formula, case, method, remark, result
reaction W(cyclo[CCHCHCHCHCH])* → W* + cyclo[CCHCHCHCHCH]* on Si-terminated tetragonal WSi2(112) precovered with 14.5 Si per nm², slab cell with a surface area of 1.24 nm², r2SCAN+rVV10//rev-vdW-DF2, the same calculation in rev-vdW-DF2 missed its lab check on clean surfaces' barriers; an adsorbed state may be short-lived; the surface itself rearranges; the layer rearranges into a lower form than its reference; the search may have missed a lower arrangement of the layer, "reverse barrier height, Eb,rev, from products at infinite separation on the surface 0.99 eV"
surface step SiH3CH3* → SiH2CH3* + H* on the Ni termination of δ-Ni2Si(100) (cell axes b < a < c) covered beforehand with 2.9 PF3 per nm², slab cell with a surface area of 1.05 nm², RPBE//rev-vdW-DF2, "the layer rearranges into a higher form than its reference, and a lower one may exist", "reverse barrier height, Eb,rev, from products at infinite separation on the surface 0.68 eV; transition-state level on the energy profile, with the gas-phase reactant as zero -0.38 eV; ETS(covered) − ETS(clean), both relative to the gas phase 0.49 eV"
the reaction Al(CH3)3* → Al(CH3)2* + CH3* on Al-terminated Al3Ta(110) precovered with 8.6 CH3O per nm², 1.4 nm² cell, optB88-vdW//rev-vdW-DF2, "the same calculation in rev-vdW-DF2 missed its lab check on clean surfaces' barriers; the surface itself rearranges; the layer rearranges into a higher form than its reference, and a lower one may exist; an adsorbed state may be short-lived; the layer has a lower arrangement that the search missed; the saddle has no imaginary mode on a rigid slab; getting through the layer probably has a higher barrier", "reverse barrier height, Eb,rev, from products at infinite separation on the surface 2.25 eV"
the reaction SiH4* → SiH3* + H* on Ni/Si-terminated NiSi(111) precovered with 1.9 (EtCp) per nm², 1.54 nm² cell, RPBE//rev-vdW-DF2, the saddle has no imaginary mode on a rigid slab, "reverse barrier height, Eb,rev, from products at infinite separation on the surface 1.55 eV; transition-state level on the energy profile, with the gas-phase reactant as zero 0.50 eV"
dissociation of adsorbed SiH2I2 into adsorbed SiH2I and I on the Si-terminated (111) surface of C54-phase TiSi2 with 8.8 preadsorbed Si atoms per nm², slab cell with a surface area of 1.36 nm², RPBE//rev-vdW-DF2, -, "reverse barrier height, Eb,rev, from products at infinite separation on the surface 1.23 eV; transition-state level on the energy profile, with the gas-phase reactant as zero 0.84 eV"
decomposition of surface-bound SiH3CH3 to surface-bound SiH2CH3 and H on Si-terminated PtSi(011) (b < a < c) bearing an F precoverage of 7.6 per nm², slab cell with a surface area of 1.58 nm², optB88-vdW//rev-vdW-DF2, "the same calculation in rev-vdW-DF2 missed its lab check on clean surfaces' barriers; the surface itself rearranges; the layer rearranges into a lower form than its reference; an adsorbed state may be short-lived; the layer has a lower arrangement that the search missed; the saddle has no imaginary mode on a rigid slab; counts from the reactant's rearranged layer; the top may be too high, as its layer is in a higher form than the reactant's; may include a further rebuilding of the surface", "reverse barrier height, Eb,rev, from products at infinite separation on the surface 0.73 eV"
Ti(CH3)Cl* → Ti(CH3)* + Cl* over Al-terminated Al3Ti(110) in the presence of 5.7 Al(CH3) per nm², slab cell with a surface area of 1.4 nm², rev-vdW-DF2, "this method missed its lab check on clean surfaces' barriers; an adsorbed state may be short-lived; the layer has a lower arrangement that the search missed; the barrier may be too high, as the path starts above the reactants' lowest state; the layer rearranges into a higher form than its reference, and a lower one may exist; the search may have missed a lower arrangement of the layer", "reverse barrier height, Eb,rev, from products at infinite separation on the surface 0.70 eV"
"Si2H6* → SiH3SiH2* + H*, Co/Si-terminated CoSi(100), 3.2 Me-amd nm⁻² precoverage", "1.56 nm² cell, Me-amd: N,N'-dimethylacetamidinate", optB88-vdW//rev-vdW-DF2, the same calculation in rev-vdW-DF2 missed its lab check on clean surfaces' barriers; the layer rearranges into a lower form than its reference; the layer has a lower arrangement that the search missed, "reverse barrier height, Eb,rev, from products at infinite separation on the surface 0.11 eV"
reaction Ir(MeCp)(cod)* → Ir(cyclo[CCH2CH2CHCHCH2CH2CH])(MeCp)* + H* on Ir(111) precovered with 3.7 N per nm², "1.61 nm² cell, cod: 1,5-cyclooctadiene", RPBE//rev-vdW-DF2, "an adsorbate's ring lies on the surface, and has nearly left its metal", "reverse barrier height, Eb,rev, from products at infinite separation on the surface 1.20 eV"
reaction HCOOH* → HCO* + OH* on Ru(0001) precovered with 1.3 dmbd per nm², "1.59 nm² cell, dmbd: 2,3-dimethylbutadiene", optB88-vdW//rev-vdW-DF2, the same calculation in rev-vdW-DF2 missed its lab check on clean surfaces' barriers; an adsorbed state may be short-lived, "reverse barrier height, Eb,rev, from products at infinite separation on the surface 0.59 eV"
elementary step BH3(ad) → BH2(ad) + H(ad) on acac-modified Mo(110) (ligand density 2.3 nm⁻²), "1.75 nm² cell, acac: acetylacetonate", RPBE//rev-vdW-DF2, "the layer rearranges into a higher form than its reference, and a lower one may exist; the layer has a lower arrangement that the search missed; the barrier may be too high, as the path starts above the reactants' lowest state", "reverse barrier height, Eb,rev, from products at infinite separation on the surface 0.31 eV"
SiH2I2* → SiH2I* + I* on Ru/Si-terminated RuSi(110) (CsCl-type) with 7.2 Cl per nm² already adsorbed, slab cell with a surface area of 0.97 nm², r2SCAN+rVV10//rev-vdW-DF2, "the same calculation in rev-vdW-DF2 missed its lab check on clean surfaces' barriers; the layer rearranges into a higher form than its reference, and a lower one may exist; the surface itself rearranges; only an estimate, as no saddle converged", "reverse barrier height, Eb,rev, from products at infinite separation on the surface 0.95 eV"